Calculations on YFe2GeP [I4mm] with r²SCAN (remark: metallic, and in good metals electrons carry most of the heat) yield a lower limit of lattice thermal conductivity of 1.0 W/(m·K).